- CaRe2O8 (I-4): r2SCAN (remark: without LO-TO splitting) highest optical phonon frequency at Γ 994 cm^-1
- Li10MgSn6F36 (P312): r²SCAN+rVV10 (remark: without LO-TO splitting) highest optical phonon frequency at Γ 626 cm^-1